{"formula": "amorphous SiO2 with 4.1 OH per nm²", "case": "reaction O-H* + HfCpCl3 → O-HfCl3* + CpH (HfCpCl3 = trichloro(cyclopentadienyl)hafnium) at a full inhibitor layer of acetic acid (bound by AcOH + OH* → C2H3O2* + H2O; 3.4 per nm²), 1.45 nm² cell", "xc": "r²SCAN+rVV10", "remark": "one patch of a glass that a learned potential made; the slab has a lower form", "Bader charge of the reacting O atom at the transition state [e]": -1.48, "Bader charge of the reacting H atom at the transition state [e]": 0.45, "Bader charge of the reacting Hf atom at the transition state [e]": 2.52, "Bader charge of the reacting C atom at the transition state [e]": -0.27}
{"formula": "amorphous InGaZnO4 surface at a coverage of 6.9 OH per nm²", "case": "intact adsorbed AlMe2(OiPr), θ = 0.86 nm⁻²", "xc": "r²SCAN on r²SCAN+rVV10 geometries", "remark": "one small patch, and a learned potential made the glass; the surface is metastable, as it has a lower form; a bond of the surface opens", "shift of the vacuum level by the adsorbate (relative to the adsorbate-free surface) [eV]": 0.12}
{"formula": "Rh(553)", "sg": "No. 225", "case": "unreconstructed (111) vicinal", "xc": "LDA on rescaled PBEsol geometries", "remark": "not checked against measurements", "surface energy [J/m²]": 2.89}
{"formula": "diamond (C)", "case": "interstitial Mo atom (Mo_i)", "xc": "HSE", "remark": "a lower state may be missing; not converged with the cell's size; this method missed its lab check on levels", "emission width at 300 K (electron capture at charge +1) [eV]": 0.51}
{"formula": "a-HfO2 with a surface OH coverage of 6.7 per nm²", "case": "reaction O-H* + Ru(EtCp)2 → O-Ru(EtCp)* + EtCpH (Ru(EtCp)2 = bis(ethylcyclopentadienyl)ruthenium) at a full inhibitor layer of butylphosphonic acid (bound by BuPO3H2 + OH* → PC4H10O3* + H2O; 3.3 per nm²), less one molecule per cell,, 1.19 nm² surface unit cell, gas-phase pressure of 10 Pa", "xc": "transition-state theory on rev-vdW-DF2//r²SCAN+rVV10", "remark": "not checked against measurements; an unconfirmed saddle; one patch of a glass that a learned potential made; with estimated vibrations", "log10 of the net rate per site in s⁻¹, ignoring competing reactions (150 °C)": -12.3, "log10 of the net rate per site in s⁻¹, ignoring competing reactions (250 °C)": -10.2, "log10 of the net rate per site in s⁻¹, ignoring competing reactions (350 °C)": -8.9}
{"formula": "4H-SiC", "case": "interstitial Ti atom (Ti_i)", "xc": "HSE", "remark": "a lower state may be missing; this method missed its lab check on levels", "zero phonon line (hole capture at charge +1) [eV]": 1.89, "relaxation energy (hole capture at charge +1) [eV]": 0.33, "mean phonon energy (hole capture at charge +1) [meV]": 92, "lower bound on the Huang Rhys factor (hole capture at charge +1)": 3.6, "classical barrier to nonradiative capture (hole capture at charge +1) [eV]": 1.85, "emission peak if radiative (hole capture at charge +1) [eV]": 1.56}
{"formula": "TiC", "sg": "Fm-3m", "case": "Zn migration by the vacancy mechanism, on C's site, paired with a vacancy of C", "xc": "r²SCAN", "Bader charge of Zn (at the transition state) [e]": -0.34, "magnetic moment of Zn (at the transition state) [μB]": 0.0, "relaxation volume (at the transition state) [Å³]": 16.3, "shortest Zn-C distance (at the transition state) [Å]": 2.08, "shortest Zn-Ti distance (at the transition state) [Å]": 2.35}
{"formula": "cyclo[CH(SiCl3)CHCHCHCH] on Si-terminated PtSi(011) (axes b < a < c)", "xc": "detailed balance with unit sticking on r²SCAN+rVV10//rev-vdW-DF2", "remark": "the same calculation in rev-vdW-DF2 missed its lab check on binding energies", "log10 of the desorption rate constant in s⁻¹ (200 °C)": -6.9, "log10 of the desorption rate constant in s⁻¹ (300 °C)": -2.3, "log10 of the desorption rate constant in s⁻¹ (400 °C)": 0.8}
{"formula": "β-Si3N4(0001) with 6.0 NH2 and 6.0 NH per nm²", "case": "I atom (in H2ISi; bonded to Si) of the adsorbed product of the step N-H* + SiH2I2 → N-SiH2I* + HI, coverage 0.67 per nm²", "xc": "r²SCAN ΔSCF on r²SCAN+rVV10 geometries", "remark": "its lab check passed, but had no case like this; the product may have lower forms", "core-level I 3d5/2 binding energy (from the vacuum level of the adsorbate-free surface, calibrated to one measured line) [eV]": 624.49}
{"formula": "R3m InGaZnO4 with 25% of the In atoms replaced by W (3.1×10²¹ cm⁻³)", "case": "crystalline, separate Ga and Zn layers, periodic dopants (q = 0), undoped r2SCAN cell, w/o SOC", "xc": "TASK on r²SCAN geometries", "remark": "not checked against measurements; dopant states pin the Fermi level, so the carrier count is an estimate", "shift on doping of the lowest level into which the conduction band edge splits (majority spin) [eV]": -0.217, "spectral weight of the lowest level into which the conduction band edge splits (majority spin) [%]": 37, "shift on doping of the second-lowest level into which the conduction band edge splits (majority spin) [eV]": 0.297, "spectral weight of the second-lowest level into which the conduction band edge splits (majority spin) [%]": 60}
{"formula": "gas-phase reaction MoBr4 + NH3 → MoBr3(NH2) + HBr", "xc": "transition-state theory on PBE0-D3(BJ)", "remark": "not checked against measurements; the barrier from the reactants' complex may be much higher", "log10 of the rate per molecule in s⁻¹ under 100 Pa of the co-reactant (200 °C)": -3.5, "log10 of the rate per molecule in s⁻¹ under 100 Pa of the co-reactant (300 °C)": -2.3, "log10 of the rate per molecule in s⁻¹ under 100 Pa of the co-reactant (400 °C)": -1.4}
{"formula": "Mo(110), with half a layer of O in threefold hollows (2×1)", "case": "N atom (bonded to 2 C and Hf; one of 2 alike) of intact adsorbed Hf(NMe2)4, coverage 0.89 per nm²", "xc": "PBEsol ΔSCF on r²SCAN+rVV10 geometries", "remark": "not checked against measurements; partly dissociated, with a bond stretched by over 18%; at best metastable, as a reacted form is lower; the hole is probably overscreened in this small cell", "core-level N 1s binding-energy shift (relative to N bonded to 2 C and Hf in gaseous Hf(NMe2)4, after adding the adsorbate-free surface's work function) [eV]": 0.16}